Computed values

compound; symmetry; system; method; theoretical VBM–CBM gap [eV]; expt.
SrSbS3; Cc; -; HSE06 hybrid DFT; 2.4; -
N2 Sr1; I4/mmm; -; BEEF-vdW; 0.0; -
K4CdAs2; R-3m; -; HSE06 hybrid DFT; 1.2; -
Be2 Hf2 I1; P-6m2; -; DFT (PBE); 0.0; -
NaSrAlTeO6; F-43m; -; HSE06 hybrid DFT; 3.2; -
SnClF3; I4mm; -; HSE06 hybrid DFT; 4.2; -
Y2Te3; Fddd; -; r²SCAN+rVV10; 0.9; -
Cs1 Li1 O4 Y2; R-3m; -; r2SCAN meta-GGA; 3.2; -
Ta1 W1; P4/nmm; -; DFT (PBE); 0.0; -
BeAl3As3I2; C2221; -; HSE06+D3; 2.5; -
Ir1 Sb1 V1; F-43m; -; r2SCAN meta-GGA; 0.0; -
Cu1 Si1 Te4 Tl1; I-4; -; HSE06 hybrid DFT; 0.5; -
NaLaTe2; R-3m; -; HSE06 hybrid DFT; 2.0; -
C1 F2 O1 Th2; P2/m; start: r²SCAN; GW (G0W0@r²SCAN); 2.7; -
Cd1 Ga2 S2 Se2; C2; -; DD-r²SCANH with spin-orbit coupling; 3.2; Cd1 Ga2 S2 Se2 (phase not stated): band gap 2.67 eV (300 K, direct, absorption)
F6 Mg1 Rb1 Sc1; F-43m; -; HSE06 hybrid DFT; 9.2; -